Simulation summary

When the Langmuir–Hinshelwood step MoO(OH)* + H* → MoO* + H2O* on the Si-terminated (10-11) plane of hexagonal-phase MoSi2 is calculated with r²SCAN+rVV10//rev-vdW-DF2 (remark: the same calculation in rev-vdW-DF2 missed its lab check; the saddle is only one stage's, and another may be higher; the barrier may be far too high, as the path may not begin at the reactant's lowest pose; DFT didn't follow the whole path), the activation barrier from the separately adsorbed reactants is 2.13 eV.
When the reaction Rh(EtCp)(cod)* + O* → Rh(EtCp)* + cyclo[CH(O)CH2CH2CHCHCH2CH2CH]* on Rh(111) precovered with 7.6 O per nm² (1.57 nm² cell, cod: 1,5-cyclooctadiene) is calculated with r²SCAN+rVV10//rev-vdW-DF2 (remark: the same calculation in rev-vdW-DF2 missed its lab check on clean surfaces' barriers; includes a transfer of charge that depends on the cell, and is probably overstated; the layer has a lower arrangement that the search missed; the barrier may be too high, as the path starts above the reactants' lowest state; the layer rearranges into a higher form than its reference, and a lower one may exist; the search may have missed a lower arrangement of the layer; only an estimate, as no saddle converged; the slab's lower magnetic state isn't used), the activation barrier from the separately adsorbed reactants is 2.50 eV.
When ZrCpCl3* + Al(CH3)2Cl* → ZrCpCl2* + Al(CH3)2Cl2* on Al-terminated D0_23-ZrAl3(110) is calculated with optB88-vdW//rev-vdW-DF2 (remark: the same calculation in rev-vdW-DF2 missed its lab check; further bonds break past the saddle), the activation barrier from the separately adsorbed reactants is 0.91 eV.
We ran rev-vdW-DF2 on the surface step WO(C2H5)Cl3* + H* → WOCl3* + C2H6* on the (110) face of tungsten (remark: this method missed its lab check; a lower path, on which other bonds change too, may exist; the barrier may be far too high, as the path may not begin at the reactant's lowest pose) and found that its activation barrier from the separately adsorbed reactants is 1.32 eV.
When the reaction Ru(dmbd)(CO)3* + O* → Ru(CO)3* + CH3C(CH2)C(CH3)CH2O* on Ru(10-15) precovered with 5.9 O per nm² (1.69 nm² cell, dmbd: 2,3-dimethylbutadiene) is calculated with RPBE//rev-vdW-DF2 (remark: the layer rearranges into a higher form than its reference, and a lower one may exist; the search may have missed a lower arrangement of the layer; only an estimate, as no saddle converged), the activation barrier from the separately adsorbed reactants is 1.31 eV.
When the Cl-transfer step Al(CH3CH(CH2)CH3)2* + CuCl* → Al(CH3CH(CH2)CH3)2Cl* + Cu* on Al/Cu-terminated η2-CuAl(001) (b < c < a axis setting) is calculated with optB88-vdW//rev-vdW-DF2 (remark: the same calculation in rev-vdW-DF2 missed its lab check), the activation barrier from the separately adsorbed reactants is 0.29 eV.
When the Ti(CH3)Cl3* + H* -> TiCl3* + CH4* step on the Al-terminated Al3Ti(110) slab is calculated with rev-vdW-DF2 (remark: this method missed its lab check; the barrier may be far too high, as the path may not begin at the reactant's lowest pose), the activation barrier from the separately adsorbed reactants is 0.96 eV.
We ran rev-vdW-DF2 on the elementary step Ru(CH3CH(CH2)CH3)F4* + H* → RuF4* + CH3CH(CH3)CH3* over RuAl(110) with mixed Al/Ru termination (remark: this method missed its lab check; a much lower path may exist) and found that its activation barrier from the separately adsorbed reactants is 1.39 eV.
When the reaction TiF4* + H* → TiF3* + HF* on Si/Ti-terminated Ti5Si3(0001) is calculated with r²SCAN+rVV10//rev-vdW-DF2 (remark: the same calculation in rev-vdW-DF2 missed its lab check; run without spin, with rev-vdW-DF2's change with spin added; the program warned about an electronic state), the activation barrier from the separately adsorbed reactants is 2.99 eV.
We ran rev-vdW-DF2 on the reaction ZrCp2Cl2* + H* → ZrCpCl2* + CpH* on Si-terminated ZrSi2(021) (axes c < a < b) (remark: this method missed its lab check; the barrier may be far too high, as the path may not begin at the reactant's lowest pose; DFT didn't follow the whole path) and found that its activation barrier from the separately adsorbed reactants is 1.50 eV.
When the surface step HfF* + H* → Hf* + HF* on the Hf/N-terminated HfN(100) surface is calculated with optB88-vdW//rev-vdW-DF2 (remark: the same calculation in rev-vdW-DF2 missed its lab check; freeing the products takes more than this barrier; a lower minimum lies just before the saddle; only an estimate, as no saddle converged; a reactant or product has no intact minimum), the activation barrier from the separately adsorbed reactants is 2.80 eV.
We ran r²SCAN+rVV10//rev-vdW-DF2 on the reaction CoCl2* + SiH3* → CoCl* + SiH3Cl* on Co/Si-terminated CoSi2(110) (remark: the same calculation in rev-vdW-DF2 missed its lab check; further bonds break past the saddle) and found that its activation barrier from the separately adsorbed reactants is 0.87 eV.
We ran rev-vdW-DF2 on the reaction AlI3* + NiCl2* → AlClI3* + NiCl* on the Al-terminated Ni2Al3(10-11) surface (remark: this method missed its lab check; further bonds break past the saddle) and found that its activation barrier from the separately adsorbed reactants is 1.08 eV.
We ran rev-vdW-DF2 on the reaction acac* + HCOOH* → Hacac* + HCOO* on Pt(111) (Hacac: acetylacetone (enol), acac: acetylacetonate) (remark: this method missed its lab check) and found that its activation barrier from the separately adsorbed reactants is 0.04 eV.
We ran rev-vdW-DF2 on the reaction HfCpCl3* + H* → HfCl3* + CpH* on Si-terminated HfSi(210) (axes b < c < a) (remark: this method missed its lab check; only an estimate, as no saddle converged) and found that its activation barrier from the separately adsorbed reactants is 2.36 eV.
We ran rev-vdW-DF2 on the reaction Mo(Cp)* + H* → Mo* + CpH* on Mo/N-terminated β-Mo2N(001) (remark: this method missed its lab check; a lower minimum lies just before the saddle; only an estimate, as no saddle converged) and found that its activation barrier from the separately adsorbed reactants is 1.71 eV.